r2SCAN meta-GGA predicts that Ti2WPt (P4/mmm) has a field gradient Vzz (Ti) of 1.11 ×10²¹ V/m², a field gradient's asymmetry (Ti) of 0.00, a quadrupole coupling size (Ti) of 6.65 MHz, a highest NQR line (Ti) of 1.43 MHz, a field gradient Vzz (W) of 21.5 ×10²¹ V/m² and a field gradient's asymmetry (W) of 0.00. r2SCAN meta-GGA gives La2Sn (I4/mmm) a colour CIELAB (L*) of 79, a colour CIELAB (a*) of 2, a colour CIELAB (b*) of -2 and a colour CIELAB (C*) of 3. r2SCAN meta-GGA gives CaMgGa3 (I-4m2) a nearest neighbours (Ga–Ga) of 2.46 Å, a nearest neighbours (Mg–Ga) of 2.67 Å and a nearest neighbours (Ca–Ga) of 3.25 Å. r2SCAN meta-GGA predicts that BaSrV4N8 (P-31m) has a mean Bader charge (Ba) of 1.51 e, a mean Bader charge (Sr) of 1.63 e, a mean Bader charge (V) of 1.97 e and a mean Bader charge (N) of -1.38 e. r2SCAN meta-GGA predicts that BaLaCuSi3 (Fmmm) has a mean Bader basin volume (Ba) of 25.7 Å³, a mean Bader basin volume (La) of 24.3 Å³, a mean Bader basin volume (Cu) of 18.9 Å³ and a mean Bader basin volume (Si) of 23.4 Å³. r2SCAN meta-GGA gives CoP (Pnma) a magnetic moment of 0.14 μB/atom. HSE06 hybrid DFT gives InGaHfF6 (C2) a theoretical least direct gap of 4.97 eV, a theoretical band gap with spin-orbit coupling of 4.46 eV and a theoretical least direct gap with spin-orbit coupling of 4.93 eV. r2SCAN meta-GGA gives LaAgAl (Imm2) a resistivity times mean free path along worst axis of 33.8 ×10⁻¹⁶ Ω m². GW (G0W0 from r2SCAN) gives BaLa2ZnO5 (I4/mcm) a quasiparticle weight at valence top of 0.77 and a quasiparticle weight at conduction bottom of 0.82. r2SCAN+U shifted to the HSE06 gap gives MgMnV4O12 (P1) a refractive index at long wavelengths of 2.42, an electronic permittivity of 5.84, a refractive index at 589 nm of 2.65, a birefringence at long wavelengths of 0.129, a birefringence at 589 nm of 0.198 and an onset of direct absorption at 1 per μm of 2.38 eV. r2SCAN meta-GGA predicts that MgZrZnAl (Pmmm) has a unscreened plasma energy of free electrons of 4.61 eV, a least unscreened plasma energy over polarisations of 3.97 eV, a lowest plasmon of 14.82 eV, a sunlight absorbed by an opaque piece of 47 %, a daylight through a 10 nm film of 26 % and a width of hyperbolic range of 0.00 eV. r2SCAN meta-GGA gives La2Au4InGe3 (P-4m2) an electrons per atom (filled shells, In 5s) of 1.2, a band centre from the Fermi level (filled shells, In 5s) of -5.85 eV, an electrons per atom (filled shells, In 5p) of 2.2, a band centre from the Fermi level (filled shells, In 5p) of -3.56 eV, an electrons per atom (filled shells, Ge 4s) of 1.5 and a band centre from the Fermi level (filled shells, Ge 4s) of -8.82 eV.